DFT results

Compound; System; Theory; Remark; Result
amorphous ternary oxide containing indium and zinc in a mole ratio of 1 to 3; "O atom (bonded to 1 In and 3 Zn; 2.73 Å from the defect) at an O vacancy holding two H (charge 0; as two H on metals; the missing O was bonded to 1 In and 3 Zn; nearest metals In at 2.0 Å, Zn at 2.1 Å, Zn at 2.1 Å, Zn at 2.3 Å and In at 3.3 Å)"; HSE06 on r2SCAN geometries; "such values missed their lab check; a learned potential made the glass"; quadrupole coupling C_Q of ¹⁷O -1.59 MHz
amorphous In-Ga-Zn oxide (In:Ga:Zn = 2:1:1); "O atom (bonded to 2 In and 2 Zn; 3.66 Å from the defect) at two interstitial H from a split H2 (charge 0; as one H on metal and a hydroxyl; the metals nearest to either H are In at 1.7 Å, Zn at 2.5 Å, Ga at 2.6 Å, In at 2.6 Å and Ga at 3.0 Å)"; LAK on r2SCAN geometries; "such values missed their lab check; a learned potential made the glass; the structure isn't a minimum in HSE06"; quadrupole coupling C_Q of ¹⁷O -4.58 MHz
amorphous ternary oxide containing indium and zinc in a mole ratio of 2 to 1; "O atom (bonded to 3 In; 3.81 Å from the defect) at an O vacancy (charge +2; the missing O was bonded to 2 In and 1 Zn; nearest metals In at 2.1 Å, Zn at 2.4 Å, In at 3.0 Å, Zn at 3.0 Å and In at 3.2 Å)"; DFT-r2SCAN; "such values missed their lab check; a learned potential made the glass; includes a lasting rearrangement of the glass"; "quadrupole coupling C_Q of ¹⁷O 2.81 MHz; field-gradient asymmetry η 0.83"
amorphous In-Ga-Zn-O (In:Ga:Zn = 3:2:1); "O atom (bonded to 1 In and 2 Ga; 3.09 Å from the defect) at an O vacancy holding one H (charge -1; as H on metal; the missing O was bonded to 1 In, 1 Ga and 1 Zn; nearest metals In at 1.7 Å, Ga at 1.8 Å, Ga at 2.7 Å, Ga at 3.1 Å and In at 3.7 Å)"; DFT-r2SCAN; "such values missed their lab check; a learned potential made the glass; metals trap two of the electrons, and in HSE06 such forms are almost never as stable as charge +1; includes a lasting rearrangement of the glass"; "quadrupole coupling C_Q of ¹⁷O 5.15 MHz; field-gradient asymmetry η 0.50"
amorphous In-Ga-Zn-O (In:Ga:Zn = 3:1:1); "O atom (bonded to 3 In and 1 Zn; 2.95 Å from the defect) at interstitial H (charge -1; as a hydroxyl; nearest metals Zn at 2.5 Å, Ga at 2.7 Å, In at 2.7 Å, Zn at 2.7 Å and In at 2.9 Å)"; HSE06 on r2SCAN geometries; "such values missed their lab check; a learned potential made the glass; it may ionize in a larger cell; metals trap two of the electrons, and in HSE06 such forms are almost never as stable as charge +1"; quadrupole coupling C_Q of ¹⁷O -2.29 MHz
amorphous ternary oxide containing gallium and zinc in a mole ratio of 1 to 1; O atom (bonded to 2 Ga and 2 Zn at 1.88 to 2.26 Å), defect-free, quenched sample 5; DFT-r2SCAN; "such values missed their lab check; a learned potential made the glass"; "quadrupole coupling C_Q of ¹⁷O 4.15 MHz; field-gradient asymmetry η 0.09"
amorphous ternary oxide containing gallium and zinc in a mole ratio of 5 to 1; "O atom (bonded to 2 Ga and 2 Zn; 3.99 Å from the defect) at interstitial H (charge +1; as a hydroxyl; nearest metals Ga at 2.4 Å, Ga at 2.5 Å, Ga at 2.9 Å, Ga at 3.0 Å and Ga at 3.0 Å)"; HSE06 on r2SCAN geometries; "such values missed their lab check; a learned potential made the glass; the sign means little, as η is near 1"; quadrupole coupling C_Q of ¹⁷O -1.90 MHz
amorphous Ga2O3 (a-Ga2O3); "O atom (bonded to 3 Ga; 2.72 Å from the defect) at an O vacancy holding two H (charge 0; as two H on metals; the missing O was bonded to 3 Ga; nearest metals Ga at 1.8 Å, Ga at 1.9 Å, Ga at 2.0 Å, Ga at 2.8 Å and Ga at 3.2 Å)"; HSE06 on r2SCAN geometries; "such values missed their lab check; a learned potential made the glass"; quadrupole coupling C_Q of ¹⁷O 3.18 MHz
amorphous In-Ga-Zn-O (In:Ga:Zn = 5:1:6); "O atom (bonded to 2 In and 2 Zn; 3.86 Å from the defect) at interstitial H (charge +1; as a hydroxyl; nearest metals Zn at 2.4 Å, Ga at 2.5 Å, In at 2.7 Å, In at 2.7 Å and In at 3.0 Å)"; LAK on r2SCAN geometries; "such values missed their lab check; a learned potential made the glass; includes a lasting rearrangement of the glass"; quadrupole coupling C_Q of ¹⁷O 2.21 MHz
amorphous ternary oxide containing indium and gallium in a mole ratio of 1 to 2; "O atom (bonded to 1 In and 2 Ga; 2.85 Å from the defect) at interstitial H (charge +1; as a hydroxyl; nearest metals Ga at 2.5 Å, Ga at 2.6 Å, Ga at 2.8 Å, Ga at 2.9 Å and In at 3.1 Å)"; LAK on r2SCAN geometries; "such values missed their lab check; a learned potential made the glass; includes a lasting rearrangement of the glass"; quadrupole coupling C_Q of ¹⁷O 3.23 MHz
amorphous In-Ga-Zn-O (In:Ga:Zn = 5:1:3); "O atom (bonded to 2 In and 2 Zn; 3.28 Å from the defect) at an O vacancy (charge +2; the missing O was bonded to 1 In, 1 Ga and 1 Zn; nearest metals Ga at 1.8 Å, Zn at 2.1 Å, In at 2.4 Å, Zn at 3.3 Å and In at 3.4 Å)"; DFT-r2SCAN; "such values missed their lab check; a learned potential made the glass"; "quadrupole coupling C_Q of ¹⁷O 3.35 MHz; field-gradient asymmetry η 0.29"
amorphous ternary oxide containing indium and zinc in a mole ratio of 1 to 2; "O atom (bonded to 2 In and 2 Zn; 3.96 Å from the defect) at an O vacancy holding one H (charge +1; as H on metal; the missing O was bonded to 5 Zn; nearest metals Zn at 1.9 Å, Zn at 2.0 Å, Zn at 2.1 Å, Zn at 2.4 Å and Zn at 2.5 Å)"; LAK on r2SCAN geometries; "such values missed their lab check; a learned potential made the glass"; quadrupole coupling C_Q of ¹⁷O 3.05 MHz
amorphous In-Ga oxide (In:Ga = 3:1); "O atom (bonded to 3 In; 3.06 Å from the defect) at interstitial H (charge -1; as a hydroxyl; nearest metals Ga at 2.3 Å, In at 2.6 Å, In at 2.8 Å, Ga at 3.0 Å and In at 3.3 Å)"; DFT-r2SCAN; "such values missed their lab check; a learned potential made the glass; the structure isn't a minimum in HSE06; it may ionize in a larger cell; metals trap two of the electrons, and in HSE06 such forms are almost never as stable as charge +1; includes a lasting rearrangement of the glass"; "quadrupole coupling C_Q of ¹⁷O 3.52 MHz; field-gradient asymmetry η 0.41"
amorphous In-Ga-Zn-O (In:Ga:Zn = 1:3:2); "O atom (bonded to 3 Ga; 3.52 Å from the defect) at interstitial H (charge +1; as a hydroxyl; nearest metals Ga at 2.3 Å, Ga at 2.4 Å, Zn at 2.5 Å, Zn at 2.9 Å and Ga at 3.1 Å)"; HSE06 on r2SCAN geometries; "such values missed their lab check; a learned potential made the glass; includes a lasting rearrangement of the glass; the sign means little, as η is near 1"; quadrupole coupling C_Q of ¹⁷O 4.38 MHz
amorphous ternary oxide containing indium and gallium in a mole ratio of 1 to 5; O atom (bonded to 1 In and 3 Ga at 1.87 to 2.60 Å), defect-free, quenched sample 6; DFT-r2SCAN; "such values missed their lab check; a learned potential made the glass"; "quadrupole coupling C_Q of ¹⁷O 5.32 MHz; field-gradient asymmetry η 0.15"
amorphous InGaZnO4; "O atom (bonded to 2 In and 2 Zn; 2.74 Å from the defect) at an O vacancy holding one H (charge -1; as H on metal; the missing O was bonded to 3 In and 1 Zn; nearest metals In at 1.7 Å, Zn at 1.7 Å, In at 2.1 Å, In at 2.5 Å and Ga at 3.6 Å)"; LAK on r2SCAN geometries; "such values missed their lab check; a learned potential made the glass; it may ionize in a larger cell; metals trap two of the electrons, and in HSE06 such forms are almost never as stable as charge +1"; quadrupole coupling C_Q of ¹⁷O 3.22 MHz
amorphous ternary oxide containing indium and gallium in a mole ratio of 2 to 1; "O atom (bonded to 4 In; 2.87 Å from the defect) at an O vacancy (charge 0; the missing O was bonded to 4 In; nearest metals In at 1.6 Å, In at 2.2 Å, In at 2.2 Å, In at 2.6 Å and In at 3.6 Å)"; DFT-r2SCAN; "such values missed their lab check; a learned potential made the glass"; "quadrupole coupling C_Q of ¹⁷O 2.77 MHz; field-gradient asymmetry η 0.75"
amorphous In-Ga-Zn-O (In:Ga:Zn = 10:1:1); "O atom (bonded to 4 In; 2.78 Å from the defect) at interstitial H (charge +1; as a hydroxyl; nearest metals Zn at 2.5 Å, In at 2.7 Å, In at 2.8 Å, In at 2.8 Å and In at 3.4 Å)"; HSE06 on r2SCAN geometries; "such values missed their lab check; a learned potential made the glass"; quadrupole coupling C_Q of ¹⁷O 3.26 MHz
amorphous ternary oxide containing indium and gallium in a mole ratio of 1 to 1; "O atom (bonded to 2 In and 2 Ga; 2.69 Å from the defect) at an O vacancy holding one H (charge -1; as H on metal; the missing O was bonded to 1 In and 3 Ga; nearest metals In at 1.5 Å, Ga at 1.7 Å, Ga at 2.1 Å, Ga at 2.7 Å and Ga at 3.0 Å)"; LAK on r2SCAN geometries; "such values missed their lab check; a learned potential made the glass; metals trap two of the electrons, and in HSE06 such forms are almost never as stable as charge +1; includes a lasting rearrangement of the glass"; quadrupole coupling C_Q of ¹⁷O -2.98 MHz
amorphous In-Ga-Zn oxide (In:Ga:Zn = 2:1:3); "O atom (bonded to 1 In and 2 Zn; to 1 In and 3 Zn without the defect; 3.09 Å from the defect) at an O vacancy holding two H (charge 0; as two H on metals; the missing O was bonded to 2 In and 2 Zn; nearest metals In at 2.2 Å, In at 2.2 Å, Zn at 2.4 Å, Zn at 3.1 Å and Zn at 3.1 Å)"; LAK on r2SCAN geometries; "such values missed their lab check; a learned potential made the glass"; quadrupole coupling C_Q of ¹⁷O 4.76 MHz
amorphous ternary oxide containing gallium and zinc in a mole ratio of 1 to 2; "O atom (bonded to 1 Ga and 3 Zn; 3.25 Å from the defect) at interstitial H (charge +1; as a hydroxyl; nearest metals Zn at 2.2 Å, Ga at 2.5 Å, Zn at 2.5 Å, Zn at 2.9 Å and Ga at 3.0 Å)"; HSE06 on r2SCAN geometries; "such values missed their lab check; a learned potential made the glass"; quadrupole coupling C_Q of ¹⁷O -1.94 MHz
amorphous In-Ga-Zn-O (In:Ga:Zn = 1:2:1); "O atom (of a hydroxyl; neighbours Ga at 1.93 Å (which has 5 O), Ga at 1.94 Å (4 O); H at 0.970 Å; 0.97 Å from the defect) at interstitial H (charge +1; as a hydroxyl; nearest metals Ga at 2.5 Å, Ga at 2.5 Å, Zn at 2.9 Å, In at 3.0 Å and In at 3.9 Å)"; LAK on r2SCAN geometries; "such values missed their lab check; a learned potential made the glass"; "quadrupole coupling C_Q of ¹⁷O 7.38 MHz; field-gradient asymmetry η 0.87"
amorphous In-Ga-Zn oxide (In:Ga:Zn = 1:4:1); "O atom (of a hydroxyl; neighbours Ga at 1.94 Å (which has 5 O), Ga at 1.95 Å (5 O); H at 0.969 Å; 0.97 Å from the defect) at interstitial H (charge +1; as a hydroxyl; nearest metals Ga at 2.5 Å, Ga at 2.6 Å, Ga at 2.6 Å, Ga at 3.1 Å and Ga at 3.2 Å)"; HSE06 on r2SCAN geometries; "such values missed their lab check; a learned potential made the glass"; "quadrupole coupling C_Q of ¹⁷O -6.32 MHz; field-gradient asymmetry η 0.69"
amorphous In-Ga-Zn-O (In:Ga:Zn = 4:1:1); "O atom (bonded to 2 In and 1 Zn; 2.57 Å from the defect) at an O vacancy holding one H (charge +1; as H on metal; the missing O was bonded to 3 In; nearest metals In at 2.1 Å, In at 2.2 Å, In at 2.2 Å, In at 3.0 Å and In at 3.5 Å)"; DFT-r2SCAN; "such values missed their lab check; a learned potential made the glass"; "quadrupole coupling C_Q of ¹⁷O 6.42 MHz; field-gradient asymmetry η 0.34"
amorphous In-Ga-Zn-O (In:Ga:Zn = 2:3:1); O atom (bonded to 2 In, 1 Ga and 1 Zn at 1.83 to 2.22 Å), defect-free, quenched sample 8; HSE06 on r2SCAN geometries; "such values missed their lab check; a learned potential made the glass; the sign means little, as η is near 1"; quadrupole coupling C_Q of ¹⁷O 2.44 MHz
amorphous In-Ga-Zn-O (In:Ga:Zn = 3:1:2); "O atom (bonded to 3 In and 1 Zn; 2.77 Å from the defect) at an O vacancy (charge +2; the missing O was bonded to 4 In; nearest metals In at 2.3 Å, In at 2.4 Å, In at 2.5 Å, In at 2.6 Å and Ga at 3.5 Å)"; HSE06 on r2SCAN geometries; "such values missed their lab check; a learned potential made the glass"; quadrupole coupling C_Q of ¹⁷O 3.88 MHz
amorphous In-Ga-Zn oxide (In:Ga:Zn = 2:1:2); "O atom (bonded to 3 In and 1 Zn; 2.72 Å from the defect) at an O vacancy holding one H (charge +1; as H on metal; the missing O was bonded to 3 In and 1 Zn; nearest metals In at 1.8 Å, Zn at 2.0 Å, In at 2.2 Å, Ga at 3.5 Å and Zn at 3.7 Å)"; HSE06 on r2SCAN geometries; "such values missed their lab check; a learned potential made the glass; includes a lasting rearrangement of the glass"; quadrupole coupling C_Q of ¹⁷O -2.63 MHz
amorphous ternary oxide containing indium and zinc in a mole ratio of 5 to 1; "O atom (bonded to 3 In and 1 Zn; 2.59 Å from the defect) at an O vacancy holding two H (charge 0; as two H on metals; the missing O was bonded to 2 In and 1 Zn; nearest metals Zn at 2.0 Å, In at 2.2 Å, In at 2.5 Å, Zn at 2.7 Å and In at 3.5 Å)"; HSE06 on r2SCAN geometries; "such values missed their lab check; a learned potential made the glass; includes a lasting rearrangement of the glass; the sign means little, as η is near 1"; quadrupole coupling C_Q of ¹⁷O -0.80 MHz
amorphous Ga-Zn oxide (Ga:Zn = 2:1); "O atom (bonded to 3 Ga; 3.79 Å from the defect) at an O vacancy with one H 3.5 Å away (charge -1; as H on metal; the missing O was bonded to 2 Ga and 1 Zn; the metals nearest to the vacant site are Ga at 1.3 Å, Ga at 1.8 Å, Zn at 2.1 Å, Ga at 3.2 Å and Ga at 3.5 Å)"; LAK on r2SCAN geometries; "such values missed their lab check; a learned potential made the glass; metals trap two of the electrons"; quadrupole coupling C_Q of ¹⁷O 4.94 MHz
amorphous ternary oxide containing indium and zinc in a mole ratio of 1 to 5; "O atom (bonded to 4 Zn; 3.37 Å from the defect) at an O vacancy (charge 0; the missing O was bonded to 1 In and 3 Zn; nearest metals Zn at 1.7 Å, Zn at 1.7 Å, Zn at 1.7 Å, In at 2.5 Å and In at 3.4 Å)"; HSE06 on r2SCAN geometries; "such values missed their lab check; a learned potential made the glass"; quadrupole coupling C_Q of ¹⁷O 1.91 MHz
amorphous In-Ga-Zn-O (In:Ga:Zn = 1:3:6); "O atom (bonded to 1 Ga and 2 Zn; to 1 Ga and 3 Zn without the defect; 3.25 Å from the defect) at two interstitial H from a split H2 (charge 0; as one H on metal and a hydroxyl; the metals nearest to either H are Zn at 1.7 Å, Zn at 1.8 Å, Ga at 2.3 Å, Zn at 2.5 Å and In at 2.7 Å)"; DFT-r2SCAN; "such values missed their lab check; a learned potential made the glass"; "quadrupole coupling C_Q of ¹⁷O 4.51 MHz; field-gradient asymmetry η 0.79"
amorphous In-Ga-Zn oxide (In:Ga:Zn = 1:1:2); "O atom (bonded to 1 In, 1 Ga and 2 Zn; 2.98 Å from the defect) at an O vacancy holding one H (charge -1; as H on metal; the missing O was bonded to 2 In and 2 Zn; nearest metals Zn at 1.9 Å, In at 2.1 Å, Zn at 2.7 Å, In at 3.0 Å and Ga at 3.2 Å)"; DFT-r2SCAN; "such values missed their lab check; a learned potential made the glass; metals trap two of the electrons, and in HSE06 such forms are almost never as stable as charge +1"; "quadrupole coupling C_Q of ¹⁷O -2.19 MHz; field-gradient asymmetry η 0.71"